DFT results

According to PBEsol, a (11-20) slab of rubidium potassium cadmium phosphide Rb2K2CdP2 (R-3m) (11.6 Å thick film) has a surface energy per unit area of 0.26 J/m^2.
According to PET-OMat-S (machine-learned potential), the (11-20) intermetallic AuCu3Sn2Bi2 surface (P3m1) (6.4 Å thick film) has a surface energy per unit area of 0.60 J/m^2.
According to PBEsol, the (1 0 1) intermetallic MgHf2Ir3 surface (P4/mmm) (12.0 Å thick film) has a surface energy per unit area of 2.51 J/m^2.
According to PBEsol, a (10-10) slab of manganese cobalt germanide Mn2Co3Ge (P-3m1) (10.4 Å thick film) has a surface energy per unit area of 2.72 J/m^2.